Computed values

When the etch step *WCl + *Cl → WCl2(g) (the W is an adatom, and takes Cl from the terrace) on W(110) with 0.9 Cl per nm² on its terrace (1.13 nm² cell) is calculated with RPBE//r2SCAN+rVV10 (remark: not checked against measurements; the open-shell product is less sure), the ΔE_rxn (to separated products) is 5.62 eV and the desorption energy of the volatile product is 5.57 eV.
We ran r2SCAN+rVV10 on the reaction RuCp2 → C10H9Ru* + H* (by C-H scission; RuCp2 = bis(cyclopentadienyl)ruthenium) at a full inhibitor layer of ethanol (bound by EtOH → C2H5O* + ½ H2; 5.7 per nm²), less one molecule per cell, on clean (0001) surface of ruthenium (1.57 nm² supercell) (remark: the inhibitors move aside, over an unknown barrier) and found that its Bader net atomic charge of the reacting Ru at the saddle point is 0.08 e, its Bader net atomic charge of the reacting C at the saddle point is -0.28 e and its Bader net atomic charge of the reacting H at the saddle point is -0.01 e.
When the gas-phase dissociative ionization e⁻ + Zr(NHMe)(OMe)3 → Zr(OMe)3⁺ + NHMe + 2 e⁻ is calculated with PBE0-D3(BJ)//ωB97X-D3(BJ) (remark: not checked against measurements), the thermochemical threshold at 0 K is 9.60 eV.
When a C atom (in C5O5W; bonded to O and W; one of 5 alike) of reacted W(CO)6 (split into C5O5W (on Mo and O) and CO (on Mo)) on Mo(110), with half a layer of O in threefold hollows (2×1) (coverage 0.89 per nm²) is calculated with r2SCAN+rVV10 (remark: other products may be lower), the C-O bond distance is 1.14 Å, the C-W bond distance is 2.08 Å and the height above the topmost non-hydrogen atom of the adsorbate-free surface is 2.6 Å.
When the gas-phase reaction ZnMe(OiPr) → ZnHMe + Me2CO is calculated with transition-state theory on CCSD(T)//PBE0-D3(BJ) (remark: not checked against measurements), the log10 k_uni (s⁻¹) in the high-pressure limit at 200 °C is -2.2, the log10 k_uni (s⁻¹) in the high-pressure limit at 300 °C is 0.6 and the log10 k_uni (s⁻¹) in the high-pressure limit at 400 °C is 2.5.
We ran HSE06 ΔSCF on r2SCAN+rVV10 geometries on a surface O atom (bonded to Si, and to Hf of the adsorbate; 0.4 Å below the adsorbate-free surface's top heavy atom) beside the adsorbed product of the step O-Hf(OiPr)3* + H2O → O-Hf(OH)(OiPr)2* + iPrOH (earlier: Hf(OiPr)4 monomer binds at O-H and loses OiPr as iPrOH) on α-cristobalite SiO2(101) with 4.9 Q³ silanols/nm² (adsorbed at a surface density of 0.61 × 10¹⁴ per cm²) (remark: its lab check passed, but had no case like this; the product may have lower forms) and found that its O 1s core-electron binding energy (CEBE) from the adsorbate-free substrate's vacuum level on a scale anchored to one measured line is 536.95 eV and its ΔE_B(O 1s) relative to the substrate line is -1.00 eV.
When F-substituted m-HfO2(-111), initially bare, with 0.8 O per nm² removed and 2 F added for each (1.31 nm² surface cell) is calculated with r2SCAN+rVV10, the mean Bader charge of added F bonded to 1 Hf is -0.78 e and the mean F-Hf bond length for added F bonded to 1 Hf is 2.032 Å.
We ran r2SCAN on a free-standing 0.37 nm thick (111) film of TiN [Fm-3m] (3 atomic layers, both faces Ti-terminated) (remark: not checked against measurements; magnetic here, unlike the bulk, perhaps spuriously) and found that its E − E_bulk per atom (0 K, μ of excess atoms set to that of metallic Ti) is 0.617 eV atom⁻¹ and its excess energy per unit nominal surface area at 0 K with metallic titanium as the reference for surplus atoms is 1.91 J/m².